DFT results

According to DFT-r2SCAN, KFeCr2O8 in #12 has a largest atomic moment of 3.83 μB, a magnetisation of 0.00 T and a lead of parallel spins over the best other order of -18 meV per magnetic atom.
According to DFT-r2SCAN, PaNi2B2 in #139 (remark: the magnetic order is undecided) has a largest atomic moment of 0.52 μB, a magnetisation of 0.00 T, a size of the spin polarisation at Fermi level of 0.0 % and a lead of parallel spins over the best other order of -4 meV per magnetic atom.
At the r²SCAN+U level, manganese(III) fluoride in #175 shows a largest atomic moment of 3.31 μB, a magnetisation of 0.75 T and a lead of parallel spins over the best other order of 12.6 meV per magnetic atom. In the lab, MnF3 (monoclinic, C2/c) shows an ordered moment of 4 μB (for Mn, neutron diffraction).
At the r²SCAN+rVV10 level, NaYCu2O4 in #11 shows a largest atomic moment of 0.53 μB, a magnetisation of 0.00 T and a lead of parallel spins over the best other order of -108 meV per magnetic atom.
At the DFT-r2SCAN level, Ti3RuC3 in P4/mmm shows a largest atomic moment of 0.50 μB, a magnetisation of 0.00 T, a size of the spin polarisation at Fermi level of 0.0 % and a lead of parallel spins over the best other order of -5 meV per magnetic atom.
According to r²SCAN+U, Fe2V2O7 in #2 has a largest atomic moment of 3.92 μB, a magnetisation of 0.00 T and a lead of parallel spins over the best other order of -50 meV per magnetic atom.
According to DFT-r2SCAN, RbNaFe2O4 in #7 has a largest atomic moment of 3.49 μB, a magnetisation of 0.00 T and a lead of parallel spins over the best other order of -456 meV per magnetic atom.
At the DFT-r2SCAN level, LaRh2Sb2 in #129 shows a largest atomic moment of 0.40 μB, a magnetisation of 0.00 T, a size of the spin polarisation at Fermi level of 0.0 % and a lead of parallel spins over the best other order of 0.0 meV per magnetic atom.